At the PET-OMat-S+D3(BJ) (machine-learned potential) level, the (11-20) surface of RbScGeCl6 (space group P312) (6.7 Å film) shows a γ_surf of 0.18 J/m^2.
At the r2SCAN+D3(BJ)-ATM+SOC level, the (110) surface of Ba2SrCa (space group P4mm) (6.8 Å film) (remark: doubtful: it includes the strain energy of another functional's geometry) shows a γ_surf of 0.40 J/m^2.
According to r2SCAN+rVV10, a (11-20) slab of Co5Cu2 intermetallic (space group R-3m) (4.9 Å slab) (remark: doubtful: it includes the strain energy of another functional's geometry) has a γ_surf of 2.66 J/m^2.
According to r2SCAN+SOC, a (100) slab of copper tin telluride Cu2SnTe3 (space group Imm2) (8.6 Å slab) (remark: doubtful: it includes the strain energy of another functional's geometry) has a γ_surf of 0.34 J/m^2.